Within rev-vdW-DF2, the decomposition of surface-bound SiCl<sub>2</sub>I<sub>2</sub> to surface-bound SiClI<sub>2</sub> and Cl on Si-terminated ZrSi<sub>2</sub>(021) (c < a < b) (remark: this method missed its lab check; the path may rise further; only an estimate, as no saddle converged) is found to have an activation barrier from the adsorbed reactant of 0.15 eV and an energy of the transition state relative to the gas-phase reactant of -0.62 eV.

Within optB88-vdW//rev-vdW-DF2, the reaction Ir(Cp)* + H* → Ir* + CpH* on Ir(100) (remark: this method puts whole depositions too far uphill) is found to have a reaction energy (each species adsorbed separately) of 0.53 eV.

the gas-phase dissociation Co(EtCp)(OH) → Co(OH) + EtCp was studied in B2GP-PLYP-D3(BJ)//ωB97X-D3(BJ) (remark: not checked against measurements), where its bond dissociation energy at 0 K equals 3.66 eV.

Within ωB97M-V/SMD//B3LYP-D4, F⁻-assisted Ge–Si bond oxidation by H<sub>2</sub>O<sub>2</sub> in water for the Ge(SiH<sub>3</sub>)<sub>3</sub>-SiH<sub>3</sub> cluster model of SiGe (3 further explicit waters, etchant at 1 mol/L, its parts already together, a second alternative to the lowest path found, multistep oxidation) (remark: this method missed its lab check; ωB97M-V's barriers for Ge and SiGe are far above those from measured etch rates) is found to have a Gibbs energy barrier at 25 °C (largest rise from the reactants or any minimum reached first) of 87.4 kJ/mol.

Within binary-encounter-Bethe (BEB) theory on G0W0 levels//ωB97X-D3(BJ), gaseous ZnH2 (name: zinc dihydride) (remark: this method missed its lab check) is found to have a peak total electron-impact ionization cross section of 4.09 Å².

Within r2SCAN+rVV10 on r2SCAN geometries, an Ru atom dissolved interstitially in amorphous La<sub>2</sub>O<sub>3</sub> (q = +2, cell-to-cell mean) (remark: not checked against measurements; a learned potential made the glass; a lower path may be missing; may be too low, as a lower state was found; a saddle is unconfirmed; the glass settles at the lowest site, which raises the barrier) is found to have a barrier to migrate 10 Å from its lowest site of 4.22 eV.

CaTiO<sub>3</sub> (perovskite, 8 f.u. cell, 1 Nd in place of Ca, 1 Al in place of Ti) (single SQS cell clamped at its stress-free shape and volume, P1 space group, pseudocubic setting with a ≤ b ≤ c, one domain, T = 0 K) was studied in DFT (PBEsol) (remark: the same calculation in r2SCAN+rVV10 missed its lab check; the perovskite cell's tilts and polarity may come from its cation order; the cell is polar, so this may be a frozen ferroelectric's response; r2SCAN+rVV10 overestimates undoped CaTiO3's permittivity), where its mean static permittivity equals 186, its static permittivity along a equals 186, its static permittivity along b equals 262 and its static permittivity along c equals 110.

Within DD-PBE0 on HSE06 geometries, the Al-C pair (Al<sub>Hf</sub>–C<sub>O</sub>) in HZO (space group No. 7) (polar orthorhombic phase, Hf and Zr in alternate (001) planes, charge 0, spin 1/2, on the O site with 2 Hf and 1 Zr at a mean 2.11 Å, about C1 symmetry, nucleus: Zr with 7 O at 2.09 to 2.26 Å, 3.15 Å from the atom with the most spin) is found to have a quadrupole coupling eQVzz/h of ⁹¹Zr of -37.4 MHz and a net spin on the atom (in its Voronoi cell) of 0.009 electrons.

Within LC-ωPBE-D3(BJ)/SMD//B3LYP-D4, hydrolysis of SiH<sub>2</sub>(GeH<sub>3</sub>)–OH (a cluster mimicking SiGe) at the Si–O bond promoted by H<sub>3</sub>PO<sub>4</sub>(aq) (with 3 extra explicit water molecules and 1 M etchant, via an associative route) (remark: this method missed its lab check; in ωB97M-V/SMD it lies below a neighboring minimum, so is no barrier from that side) is found to have a Gibbs energy of the first transition state relative to the separated reactants (Si-O forms and H transfer, 25 °C) of 43.5 kJ/mol and a Gibbs energy of the second transition state relative to the separated reactants (Si-O breaks and H transfer, 25 °C) of 49.2 kJ/mol.

Within transition-state theory on rev-vdW-DF2//r2SCAN+rVV10, the etch step (*O)2Si(CH3)2 + HF(g) + NH3(g) → (*O)SiF(CH3)2 + *OH + NH3(g) (HF breaking the Si-O back bond, with NH3 as the proton's relay) on SiO<sub>2</sub> (amorphous, Si-CH<sub>3</sub> coverage 4.1 nm⁻²) (fourfold-coordinated Si, initially 1.64/1.65 Å from its O neighbors and 1.84/1.85 Å from its C neighbors, 1.64 Å bond dissociates, 1.45 nm² simulation cell) (remark: r2SCAN+rVV10 missed its lab check on barriers; may include the release of crowding strain; one patch of a glass that a learned potential made; one site of one small amorphous model) is found to have a log10 of the rate constant of crossing the barrier in s⁻¹ (from the adsorbed state, 25 °C) of -3.8, a log10 of the rate constant of crossing the barrier in s⁻¹ (from the adsorbed state, 250 °C) of 2.4 and a log10 of the rate constant of crossing the barrier in s⁻¹ (from the adsorbed state, 600 °C) of 5.7.

Within rev-vdW-DF2 with spin-orbit coupling, a bilayer of WSiGeN4 (N-Si-N-W-N-Ge-N from the bottom) on WSi2N4 in AbBcBbA CbBaBbC stacking (anion positions in capital letters, lowest plane first, strained to remove the lattice mismatch) (remark: not checked against measurements) is found to have a valence band maximum relative to the vacuum above (at Γ) of -5.807 eV, a share of the valence band maximum on layer 1 from the bottom of 63 %, a share of the valence band maximum on layer 2 from the bottom of 37 %, a conduction band minimum relative to the vacuum above (at K) of -3.998 eV, a share of the conduction band minimum on layer 1 from the bottom of 0.00 % and a share of the conduction band minimum on layer 2 from the bottom of 100 %.

Within r2SCAN on HSE06 geometries, Ga on Si's site next to interstitial Mn in diamond cubic Si (space group Fd-3m) (charge 0, spin 2, about Cs symmetry, nucleus: Si with 4 Si at 2.33 to 2.42 Å and 1 Mn at 2.49 Å, 2.49 Å from the atom with the most spin, mean of 2 alike) is found to have a net spin on the atom (in its Voronoi cell) of 0.050 electrons.

Within TASK, C_i near the SiO<sub>2</sub>/4H-SiC(0001) and (000-1) interfaces (structure model 3) (C-face (000-1) 4H-SiC/a-SiO<sub>2</sub>, 0.6 Å into the SiO<sub>2</sub> from interface 2, nearest neighbours 1 C + 1 O at charge +2, 1 C + 1 H + 1 O + 1 Si at charge -2) (remark: one site in one model; includes a wider rearrangement of the stack; the same calculation in HSE06 missed its lab check) is found to have an effective correlation energy U (charge +1) of -0.69 eV.

Within r2SCAN+rVV10, the reaction La* + 3 Cl* + CF3COOH(g) → La vacancy + LaCl2(CF3COO)(g) + HCl(g) at a top La atom (originally bonded to 8 Cl) on (10-10) surface of LaCl<sub>3</sub> (1.96 nm² slab cell) (remark: this method missed its lab check on which materials etch) is found to have an overall reaction energy per atom removed of 4.68 eV.

Within r2SCAN+rVV10 on rescaled r2SCAN geometries, the O interstitial in diniobium nitride (space group No. 162) (lowest-energy site, O coordinated by 6 Nb and 2 N, relative to gas-phase O<sub>2</sub>) (remark: not checked against measurements) is found to have a solution energy (without zero-point energy) of -2.84 eV and a solution energy (with zero-point energy from r2SCAN) of -2.81 eV.

Within LAK on r2SCAN geometries, an O atom (bonded to 1 In and 3 Zn; 2.92 Å from the defect) at an O vacancy holding one H (charge +1; as H on metal; the missing O was bonded to 4 Zn; nearest metals Zn at 1.9 Å, Zn at 1.9 Å, Zn at 2.0 Å, Zn at 2.5 Å and Zn at 3.5 Å) in amorphous In-Zn oxide (In:Zn = 1:2) (remark: such values missed their lab check; a learned potential made the glass; the sign means little, as η is near 1) is found to have a quadrupole coupling C_Q of ¹⁷O of -1.64 MHz.

Within HSE06 hybrid DFT, Hf on Si's site near the interface of orthorhombic Hf0.5Zr0.5O2(100) on amorphous SiO2 (2.1 Å into the amorphous SiO2 from interface 2, at a site bonded to 4 O, Fermi level at the VBM of orthorhombic Hf0.5Zr0.5O2, against hcp Hf and Si) (remark: one site in one model; includes a wider rearrangement of the stack; not converged with the cell's size; its depth differs with its charge; a hybrid's energy for a metal is a doubtful reference; not checked against measurements) is found to have a formation energy (charge +4) of -7.26 eV and a formation energy (charge +3) of -5.59 eV.

CH<sub>2</sub>CO* dissociating into CH<sub>2</sub>* and CO* on Si-terminated RhSi (MnP type) (011) (indexed with b < a < c) precovered with 15.2 Si per square nanometre (slab cell with a surface area of 1.58 nm²) was studied in harmonic transition-state theory on optB88-vdW//rev-vdW-DF2 (remark: the same calculation in rev-vdW-DF2 missed its lab check on clean surfaces' barriers), where its log10 of the forward rate constant in s⁻¹ (200 °C) equals -5.9, its log10 of the forward rate constant in s⁻¹ (300 °C) equals -2.5, its log10 of the forward rate constant in s⁻¹ (400 °C) equals -0.1 and its log10 of the reaction probability per collision from the gas (300 °C) equals -3.6.

an O vacancy near the interface of amorphous Al2O3 on amorphous SiO2 (0.9 Å into the amorphous SiO2 from interface 1, total charge 0, reaction: Si-Si + H2O → Si-OH + H-Si) was studied in r2SCAN meta-GGA (remark: one path at one site in one model; an end point may not be fully relaxed; not checked against measurements), where its energy of the initial state relative to the neutral site alone and H2O in the gas equals -0.33 eV.

a (110) superlattice of perovskite SrTiO3 and SrHfO3 (1 and 3 cation planes in turn, stress-free) was studied in HSE06 on r2SCAN+rVV10 geometries (remark: not checked against measurements), where its energy relative to 0.25 perovskite SrTiO3 + 0.75 perovskite SrHfO3 equals 44.7 meV per formula unit.

Within TASK on r2SCAN geometries, InGaZnO<sub>4</sub>:Hf (R3m) at a doping concentration of 4.9×10²⁰ cm⁻³ (4% of In replaced) (separate Ga and Zn layers, neutral dopants (periodic supercell), pristine r2SCAN lattice, site symmetry 3m, spin-orbit coupling excluded) (remark: the same calculation in HSE06 missed its lab check; another form is close in energy, and other methods may prefer it) is found to have a calculated change in the band gap on doping (between the host-like band edges) of 0.001 eV.

C on Ge's site next to a vacancy of Ge in diamond-cubic Ge (space group Fd-3m) (at the measured lattice, charge -2, spin 1, about Cs symmetry, nucleus: Ge with 4 Ge at 2.46 to 2.49 Å, 7.11 Å from the atom with the most spin, mean of 2 alike) was studied in PBEsol on HSE06 geometries, where its net spin on the atom (in its Voronoi cell) equals 0.034 electrons.

an O vacancy with 2 N in place of 2 O beside it near the interface of monoclinic HfO2(001) on amorphous SiO2 (within monoclinic HfO<sub>2</sub>, 0.7 Å away from interface no. 1) was studied in HISS (remark: one site in one model; a metastable level in HSE06; the same calculation in HSE06 missed its lab check), where its transition level above valence band of monoclinic HfO2 (+1/0) equals 2.69 eV.

Si<sub>3</sub>H<sub>8</sub> on Si-terminated tetragonal WSi<sub>2</sub>(112) in the presence of preadsorbed chlorine (8.0 × 10¹⁴ atoms/cm²) (slab cell with a surface area of 1.24 nm²) was studied in rev-vdW-DF2 (remark: this method missed its lab check on clean surfaces; the surface itself rearranges; the layer rearranges into a lower form than its reference; the layer has a lower arrangement that the search missed; may include a further rebuilding of the surface), where its adsorption energy (negative if bound) equals -0.48 eV and its change in adsorption energy from the clean surface (positive if weaker) equals 0.06 eV.

Within r2SCAN molecular dynamics, one impact of a neutral 25 eV Ar atom on free monolayer of h-BN (incident along the normal, aimed at a point 0.1 Å from the highest B atom, on a line that passes 0.10 Å from B at the top and 1.38 Å from N at the top, slab at 0 K, depths below the host's highest atom, negative above it) (remark: one trajectory, not a mean) is found to have a depth of the projectile (at 72.9 fs) of -1.30 Å and a depth of the projectile (at 107.4 fs) of -1.94 Å.

Within harmonic transition-state theory on RPBE//rev-vdW-DF2, the splitting of surface-bound CH<sub>3</sub>OH into surface-bound CH<sub>3</sub>O and one hydrogen adatom on the silicon/titanium-terminated (131) face of C54 TiSi<sub>2</sub> (a-axis shortest, c-axis longest) is found to have a log10 of the forward rate constant in s⁻¹ (200 °C) of 9.5, a log10 of the forward rate constant in s⁻¹ (300 °C) of 10.2, a log10 of the forward rate constant in s⁻¹ (400 °C) of 10.6, a log10 of the backward rate constant in s⁻¹ (300 °C, per site at unit coverages) of 2.4 and a log10 of the reaction probability per collision from the gas (300 °C) of -0.2.

Within DFT (PBEsol), randomly placed interstitial O atoms in CoAl (space group Pm-3m) (6.1 per 100 lattice sites, begun with parallel moments) (remark: the interstitials may not be on their most stable site; not fully relaxed) is found to have a density of 6.16 g/cm³ and a volume change from the perfect crystal with as many sites (uncertain by 0.5 points or more) of 5.5 %.

cyclo[C(CH<sub>3</sub>)(SiH<sub>2</sub>)CHCHCHCH](ads) → cyclo[C(CH<sub>3</sub>)(SiH)CHCHCHCH](ads) + H(ads) on Si-terminated HfSi(210) (axis convention b < c < a) was studied in optB88-vdW//rev-vdW-DF2 (remark: the same calculation in rev-vdW-DF2 missed its lab check), where its activation barrier from the adsorbed reactant equals 0.38 eV.

a Si dangling bond (backed by three N) with Sb in place of the Si near the interface of Si3N4 on the polar faces of Al0.25Ga0.75N (5.1 Å into the amorphous Si3N4 from interface 2, the N face, (000-1), of Al0.25Ga0.75N against Si3N4) was studied in HSE06 hybrid DFT (remark: one site in one model; this method missed its lab check), where its isotropic N-14 hyperfine coupling of the atom with the most spin (charge state +1) equals 30.0 MHz.

Within r2SCAN+rVV10, the reaction Si-O + CH3OH → Si-OCH3 + H-O of one molecule with one Si-O bond in amorphous silicon oxycarbide with 9% C and no H (modelled as Si42C10O64) (at one 1.67 Å bond picked as typical, with the attacked Si bonded to 3 O and 1 C, and the leaving O to 2 Si at an angle of 131° to the bond) (remark: the glass is a bond-switching model; other bonds change too) is found to have a zero-point correction to the energy of the molecule beside the bond before it reacts (relative to the free gas and the empty glass) of 0.07 eV.

Within CCSD(T)//ωB97X-D3(BJ), the gas-phase dissociation In(iPr)2 → In(iPr) + iPr (remark: not checked against measurements) is found to have a bond dissociation energy at 0 K of 0.78 eV.

A Ga atom (bonded to 4 O at 1.84 to 1.92 Å) in amorphous Ga2O3 (defect-free, quenched sample 7) was studied in r2SCAN with semicore states (remark: such values missed their lab check; a learned potential made the glass), where its quadrupole coupling C_Q of ⁷¹Ga equals -22.5 MHz.